Computed values

Compound	Case	Method	Remark	Work function [eV]
ZrReSe₄ (zirconium rhenium selenide)	freestanding sheet, in the MoReSe₄ lattice	PBEsol+SOC	-	5.2
WNbS3Se	sheet, +1.5% uniaxial strain in its plane, at right angles to a shortest lattice vector, other dimensions held	r2SCAN	doubtful	6.0
CuSnO₂ (copper tin oxide)	freestanding sheet, uniaxial Δa/a0 = -1%, with a the shortest lattice vector	r2SCAN	doubtful	5.2
VNbS₄ (vanadium niobium sulfide)	freestanding sheet, ε_biax = +2% in plane	LDA	-	6.3
HfVSe₄ (hafnium vanadium selenide)	freestanding sheet, in the HfVS₄ lattice	PBEsol	-	5.2
SnReS₄ (tin rhenium sulfide)	freestanding sheet	r2SCAN	-	5.7
Ni₂PClBr₂	freestanding sheet	PBEsol	doubtful	5.5
MnGa2S4	sheet, +0.75% biaxial strain in its plane	PBE+rVV10L	doubtful	5.7
ZrCl	sheet, -0.8% biaxial strain in its plane	PBE	-	3.9
HfSTe	freestanding sheet, ε_biax = +2.4% in plane	PBEsol	-	4.7
TaMoSe₄ (tantalum molybdenum selenide)	freestanding sheet	PBE	-	5.4
Ti₂STe₂Se	freestanding sheet, ε_biax = +1% in plane	LDA	-	5.3
ZrTiSe₄ (zirconium titanium selenide)	freestanding sheet, ε_biax = +0.5% in plane	PBE	-	5.3
Zr2Sn2Te3Se5	sheet, on the lattice of Zr2Ti2Te3Se5	PBE	-	5.0
molybdenum(IV) selenide (MoSe₂)	freestanding sheet	LDA	-	5.3
YCI	freestanding sheet, uniaxial strain of +3% in the sheet plane, transverse to the shortest primitive vector	LDA	-	4.7
MoReS₄ (molybdenum rhenium sulfide)	freestanding sheet	PBE+SOC	-	4.5
GeBiInTe₄	freestanding sheet, uniaxial Δa/a0 = +1.2%, with a the shortest lattice vector	PBEsol	doubtful	5.2
ZrTiSe₂Te₂	freestanding sheet	PBEsol	doubtful	4.9
NbWS₂Te₂	freestanding sheet, ε_biax = +1% in plane	PBEsol	doubtful	4.9
TaTeSe	sheet, +2.4% uniaxial strain in its plane, at right angles to a shortest lattice vector, other dimensions held	PBEsol	-	5.0
titanium(IV) telluride (TiTe₂)	freestanding sheet	PW91	-	4.9
VWS2Se2	sheet	PBE	doubtful	5.7
SnMoS₄ (tin molybdenum sulfide)	freestanding sheet, ε_biax = -1% in plane	PBEsol	-	5.9
iron dibromide (FeBr₂)	freestanding sheet, ε_biax = +2% in plane	LDA	-	5.3
MnSiS₃	freestanding sheet, in the ZnSiS₃ lattice	LDA	doubtful	4.8
VMo2S6	sheet	PBEsol	-	5.6
Y₂C₂IBr	freestanding sheet, uniaxial strain of +3% in the sheet plane, transverse to the shortest primitive vector, no Poisson relaxation	PBE	doubtful	4.6
ZrSnSe₄ (zirconium tin selenide)	freestanding sheet, ε_biax = +3% in plane	PBE+rVV10L	-	6.1
Nb₃S₄Se₂	freestanding sheet	LDA	doubtful	6.1
TiSTe	freestanding sheet	PBEsol	doubtful	5.1
GeIn₂Te₄	freestanding sheet, ε_biax = +1.5% in plane	LDA	-	5.4